Computed values

BH$_{3}$ on (CH$_{3}$)$_{3}$CN/Mo(321) at a precoverage of 3.0 (CH$_{3}$)$_{3}$CN/nm², surface cell area 1.67 nm² | rev-vdW-DF2 (remark: this method missed its lab check on clean surfaces; the layer rearranges into a lower form than its reference; the search may have missed a lower arrangement of the layer; the clean surface's cell may differ in width) | change in adsorption energy from the clean surface (positive if weaker): -0.24 eV